| formula | symmetry | theory | result |
|---|---|---|---|
| CeO | Fm-3m | r2SCAN+rVV10 | volume 15.5 Å³/atom |
| VAs | Cmcm | r2SCAN, Reuss's bound at 300 K | Reuss bulk modulus at 300 K by r2SCAN 97.4 GPa |